Simulation summary

D022 TaPd3 [I4/mmm], Sn substitutional on Ta (Sn_Ta), 20% Sn-doped
functional: HSE06
DOS near EF (about ±0.4 eV): 0.305 states/eV per atom

PbClBr [Pnma], (110) surface, 3.9 Å film
functional: HSEsol
calculated lowest direct bandgap: 4.179 eV

orthorhombic YZr5In6 [Immm]
functional: HSE06
calculated band gap Eg: 0.00 eV

Cs2PaF7 [C2/c], (001) surface, 3.5 Å film
functional: r2SCAN
E_vac − E_VBM: 7.90 eV

monoclinic BiAl3O6 [C2]
functional: SevenNet-0 (machine-learned potential)
K0: 69 GPa

monoclinic HfTiSnSe5S [Cm]
functional: r2SCAN+D3(BJ)
average volume per atom: 24.3 Å³/atom

rhombohedral Rb2MnHgCl6 [R-3], neutral Rb vacancy (V_Rb), simulation box of 30 atoms
functional: LDA
remark: not the ground state
net spin magnetic moment per cell: 14 Bohr magnetons
maximum local spin moment: 4.517 Bohr magnetons

2H-niobium disulphide [P63/mmc], As substitutional on S (As_S), 1/16 substitution
functional: HSE06+D3(BJ)
remark: doubtful: it includes the strain energy of another functional's geometry
substitutional energy: 1.83 eV